AM05 run on tetragonal Ga2S2Te (I41md), niobium at the gallium position, 1/16 substitution finished: cell spin magnetic moment = 2 Bohr magnetons, largest single-site spin moment (m_max) = 1.509 Bohr magnetons
DFT-LDA run on monoclinic AlNaSe2 (C2/m), neutral aluminum-site vacancy, periodic cell with 32 atoms finished: cell spin magnetic moment = 1 Bohr magnetons, largest single-site spin moment (m_max) = 0.199 Bohr magnetons
r2SCAN+D3(BJ) run on trigonal SnHfS2Se2 (P3m1), tantalum at the tin position (next to 6 Se), 1/8 substitution (remark: doubtful: the moment doesn't fit the electron count, so bands are partly filled on this k-mesh) finished: cell spin magnetic moment = 0.556 Bohr magnetons, largest single-site spin moment (m_max) = 0.213 Bohr magnetons
r2SCAN+D3(BJ) run on tetragonal scheelite BiVO4 (I41/a), Ru substituting for V, 1 in 4 (remark: doubtful: the moment doesn't fit the electron count, so bands are partly filled on this k-mesh) finished: cell spin magnetic moment = 1.667 Bohr magnetons, largest single-site spin moment (m_max) = 0.921 Bohr magnetons
r2SCAN+rVV10 run on monoclinic FeOBr (iron oxybromide) (P2/c), neutral oxygen interstitial, periodic cell with 24 atoms finished: cell spin magnetic moment = 0.000 Bohr magnetons, largest single-site spin moment (m_max) = 3.844 Bohr magnetons
r²SCAN run on Y3Sc4N7 (R-3m), neutral Y vacancy (site 1 of 2), 42-atom cell (remark: doubtful: the moment doesn't fit the electron count, so bands are partly filled on this k-mesh) finished: cell spin magnetic moment = 1.875 Bohr magnetons, largest single-site spin moment (m_max) = 0.377 Bohr magnetons
r²SCAN run on zinc-blende GaSb (F-43m), Na substituting for Ga, 1 in 16 (remark: doubtful: the moment doesn't fit the electron count, so bands are partly filled on this k-mesh) finished: cell spin magnetic moment = 0.889 Bohr magnetons, largest single-site spin moment (m_max) = 0.071 Bohr magnetons
DFT-LDA run on orthorhombic Cu3CaO4 (Cmmm), sulfur at the oxygen position, 25% S doping (remark: doubtful) finished: cell spin magnetic moment = 0.000 Bohr magnetons, largest single-site spin moment (m_max) = 0.000 Bohr magnetons
GGA-PBEsol run on tetragonal CdMgGe2P4 (I-4), silicon at the phosphorus position, 1/16 substitution finished: cell spin magnetic moment = 0.976 Bohr magnetons, largest single-site spin moment (m_max) = 0.229 Bohr magnetons
r²SCAN run on cubic SnMn3C (Pm-3m), phosphorus at the carbon position, 1/8 substitution (remark: doubtful) finished: cell spin magnetic moment = 88.01 Bohr magnetons
GGA-PBEsol run on rhombohedral RuLa2BaO6 (R-3), europium at the lanthanum position, 1/8 substitution finished: cell spin magnetic moment = 14.08 Bohr magnetons, largest single-site spin moment (m_max) = 6.298 Bohr magnetons
GGA-PBEsol run on TlMnAlF6 (P312), S substituting for F, 1 in 18 finished: cell spin magnetic moment = 14 Bohr magnetons, largest single-site spin moment (m_max) = 4.338 Bohr magnetons
r2SCAN+rVV10 run on rhombohedral CuAg3F8 (R-3m), neutral fluorine-site vacancy (2-fold site), periodic cell with 24 atoms finished: cell spin magnetic moment = 0.926 Bohr magnetons, largest single-site spin moment (m_max) = 1.074 Bohr magnetons
N12 run on monoclinic Sc2Mg3SiO8 (Cm), neutral magnesium-on-scandium antisite defect (site 1 of 2), periodic cell with 28 atoms finished: cell spin magnetic moment = 1 Bohr magnetons, largest single-site spin moment (m_max) = 0.495 Bohr magnetons
TASK run on SiO2 (I-42d), Au substituting for Si, 1 in 16 finished: cell spin magnetic moment = 0.999 Bohr magnetons, largest single-site spin moment (m_max) = 0.245 Bohr magnetons
r²SCAN run on trigonal Ga3NPAs (P3m1), neutral arsenic-site vacancy (site 1 of 2), periodic cell with 36 atoms (remark: doubtful: the moment doesn't fit the electron count, so bands are partly filled on this k-mesh) finished: cell spin magnetic moment = 1.111 Bohr magnetons, largest single-site spin moment (m_max) = 0.185 Bohr magnetons
r²SCAN run on rhombohedral Al4Ga3N7 (R-3m), zinc at the aluminum position (site 2 of 2), 25% Zn doping (remark: doubtful: the moment doesn't fit the electron count, so bands are partly filled on this k-mesh) finished: cell spin magnetic moment = 0.839 Bohr magnetons, largest single-site spin moment (m_max) = 0.362 Bohr magnetons
DFT-LDA run on matlockite-type BaFCl (P4/nmm), neutral Ba interstitial, 24-atom cell (remark: doubtful: a missing or small moment may come from starting with too little spin, or none) finished: cell spin magnetic moment = 0.000 Bohr magnetons, largest single-site spin moment (m_max) = 0.000 Bohr magnetons
r²SCAN run on T′-La2CuO4 (I4/mmm), Re substituting for Cu, 1 in 5 finished: cell spin magnetic moment = 0.955 Bohr magnetons
rVV10 run on GeS2 (P42/nmc), V substituting for Ge, 1 in 8 finished: cell spin magnetic moment = 1 Bohr magnetons, largest single-site spin moment (m_max) = 0.794 Bohr magnetons
HSE run on monoclinic GdCa2O3 (C2/m), lutetium at the gadolinium position, 1/4 substitution finished: cell spin magnetic moment = 7.642 Bohr magnetons, largest single-site spin moment (m_max) = 7.079 Bohr magnetons
vdW-DF2 run on RbAg2FeV2O8 (P-3), neutral Fe interstitial, 42-atom cell (remark: not the ground state) finished: cell spin magnetic moment = 17 Bohr magnetons, largest single-site spin moment (m_max) = 3.692 Bohr magnetons
r²SCAN run on cubic ReZnBa2O6 (Fm-3m), neutral rhenium-site vacancy, periodic cell with 40 atoms (remark: doubtful: the moment doesn't fit the electron count, so bands are partly filled on this k-mesh) finished: cell spin magnetic moment = 2.333 Bohr magnetons, largest single-site spin moment (m_max) = 0.211 Bohr magnetons
r2SCAN+D3(BJ)-ATM run on tetragonal strontium hafnate, silver at the strontium position, 1/6 substitution finished: cell spin magnetic moment = 1 Bohr magnetons, largest single-site spin moment (m_max) = 0.164 Bohr magnetons